r2SCAN predicts that GaNbS2 (space group P-6m2) has a G-modulus of 35.7 GPa, an E of 87.2 GPa, a lateral contraction ratio ν of 0.22, a D$_{calc}$ of 4.79 g cm⁻³, a bulk modulus under hydrostatic loading of 51.8 GPa and an elastic anisotropy index Aᵁ of 1.5.
r²SCAN+rVV10 gives NiCoMnS3 (space group P21/m) a G-modulus of 22.5 GPa, an E of 55.3 GPa, a lateral contraction ratio ν of 0.23, a D$_{calc}$ of 4.43 g cm⁻³, a bulk modulus under hydrostatic loading of 28.5 GPa and an elastic anisotropy index Aᵁ of 3.9.